First-principles data

Q: What does r²SCAN give for NaCoPdO4 [Imma]?
A: The shear modulus is 48 GPa and the elastic modulus is 131 GPa.

Q: What does r2SCAN+U give for NaCuMgTiO4 [P21/m]?
A: The shear modulus is 60 GPa and the elastic modulus is 156 GPa.

Task: estimate the r²SCAN result for VRe [Pm-3m].
Answer: shear modulus 154 GPa and elastic modulus 395 GPa

Task: estimate the r²SCAN result for Fe4Co3 [I4/mmm].
Answer: shear modulus 109 GPa and elastic modulus 277 GPa

Task: estimate the r²SCAN result for YCoSn [Pnma].
Answer: shear modulus 51 GPa and elastic modulus 125 GPa

Q: What does r2SCAN+rVV10 give for Tl2InGaTe4 [C2/c]?
A: The shear modulus is 11 GPa and the elastic modulus is 28 GPa.

Q: What does GGA-PBEsol give for NbBe2C2 [P-3m1]?
A: The shear modulus is 228 GPa and the elastic modulus is 528 GPa.

Task: estimate the GGA-PBEsol result for Hf2IrAl3 [P6_3/mmc].
Answer: shear modulus 93 GPa and elastic modulus 234 GPa